{"formula": "Fe2Ga4Al", "sg": "P4/mbm", "xc": "r2SCAN meta-GGA", "formation enthalpy [eV/atom]": -0.1}
{"formula": "VAuCl6", "sg": "P2_1/c, #14", "xc": "r²SCAN+U+rVV10", "formation enthalpy [eV/atom]": -0.9}
{"formula": "AlMn3Zr2", "sg": "R-3m, #166", "xc": "r2SCAN meta-GGA", "formation enthalpy [eV/atom]": -0.3}
{"formula": "AlAu6Si", "sg": "P2_1, #4", "xc": "r2SCAN meta-GGA", "formation enthalpy [eV/atom]": -0.1}
{"formula": "Pt2AgS3", "sg": "P4_2/mmc, #131", "xc": "r2SCAN meta-GGA", "formation enthalpy [eV/atom]": -0.3}
{"formula": "Ta10Cu9F60", "sg": "P-1, #2", "xc": "r²SCAN+U", "formation enthalpy [eV/atom]": -3.0}
{"formula": "Sr5O4", "sg": "P4/nmm", "xc": "r2SCAN meta-GGA", "formation enthalpy [eV/atom]": -2.6}
{"formula": "Nb2Ni3P4", "sg": "P2/m", "xc": "r²SCAN+rVV10", "formation enthalpy [eV/atom]": -0.7}
{"formula": "GeTaSe4", "sg": "P21", "xc": "r²SCAN+rVV10", "formation enthalpy [eV/atom]": -0.6}
{"formula": "HfNiTe4", "sg": "P2_1/m, #11", "xc": "r²SCAN+rVV10", "formation enthalpy [eV/atom]": -0.5}
{"formula": "Mn2Zn11Ba2As2Te6Se6", "sg": "P-4m2, #115", "xc": "r²SCAN+rVV10", "formation enthalpy [eV/atom]": -0.8}
{"formula": "Ca2MoCu", "sg": "Cmcm", "xc": "r2SCAN meta-GGA", "formation enthalpy [eV/atom]": 0.0}
{"formula": "AlWNi2", "sg": "Pm-3m, #221", "xc": "r2SCAN meta-GGA", "formation enthalpy [eV/atom]": -0.2}
{"formula": "NiV2H6", "sg": "C2/m, #12", "xc": "r2SCAN meta-GGA", "formation enthalpy [eV/atom]": -0.1}
{"formula": "WSbO5", "sg": "P1, #1", "xc": "r²SCAN+rVV10", "formation enthalpy [eV/atom]": -2.0}
{"formula": "Nb2AlScTe6", "sg": "P-3m1, #164", "xc": "r²SCAN+rVV10", "formation enthalpy [eV/atom]": -0.6}